[MACE-MPA-0 (machine-learned potential)] Ga6Ca4O13 (space group No. 217): bulk modulus = 81 GPa
[r2SCAN] Rb2PBr5 (space group I4mm): calculated smallest direct gap = 2.825 eV
[PET-OMat-S (machine-learned potential)] antiperovskite tetramanganese nitride, +1.5% strain along the [001] axis, no transverse cell relaxation: lowest optical phonon at the zone centre (negative if imaginary) = 68.01 cm⁻¹
[r2SCAN+rVV10] PdPt4W (space group No. 47): volume = 15.0 Å³ per atom
[r2SCAN+SOC] GaHf2C (space group No. 160): energy of formation = -0.84 eV per atom
[SevenNet-0 (machine-learned potential)] CdPb3Sn2S6 (space group Pm), at 6 GPa: lowest optical phonon at the zone centre (negative if imaginary) = 26.43 cm⁻¹
[PET-OMat-S (machine-learned potential)] OsYGe3 (space group No. 107): volume = 19.7 Å³ per atom
[vdW-DF-cx] InSbS4 (space group No. 82) (remark: doubtful: it includes the strain energy of another functional's geometry): energy of formation = -0.26 eV per atom
[HSE12s] Ti4Ru3In (space group P4/mmm): density of states within about 0.2 eV of the Fermi level = 0.339 states/eV per atom
[r2SCAN] O3-sodium cobalt oxide: volume = 9.3 Å³ per atom
[MACE-MPA-0 (machine-learned potential)] HgCd2Mg2Te5 (space group No. 44), (100)-plane biaxial strain: -0.8%: volume = 35.7 Å³ per atom
[HSE06] CuInSiTe4 (space group I-4): volume = 31.9 Å³ per atom